According to HSE, interstitial H near the interface of SiO2 on the polar faces of GaN (1.6 Å into the amorphous SiO2 from interface 1, the Ga face, (0001), of GaN against SiO2, bonded to 1 O at charge +1, bonded to 1 Ga at charge -1) (remark: one site in one model; a metastable level; the H stays a proton, with its electrons on the stack's own atoms; this method missed its lab check) has an ε(0/-1) − E_VBM, a-SiO₂ of 2.96 eV and a trap depth below the conduction band of amorphous SiO₂, 0/-1 transition of 4.51 eV.
At the HSE level, C on Si's site near the interface of SiO2 on 4H-SiC(11-20) (0.9 Å into the 4H-SiC from interface 1, at a site bonded to 3 C + 1 O) (remark: one site in one model; one charge is only metastable; this method missed its lab check) shows an ε(+1/0) − E_VBM, a-SiO₂ of 2.13 eV, a trap depth below the conduction band of amorphous SiO₂, +1/0 transition of 5.34 eV, a -1/-2 CTL referenced to the 4H-SiC VBM of 3.42 eV, a -1/-2 transition level below the CBM of 4H-SiC of -0.28 eV, an ε(-1/-2) − E_VBM, a-SiO₂ of 5.82 eV and a trap depth below the conduction band of amorphous SiO₂, -1/-2 transition of 1.65 eV.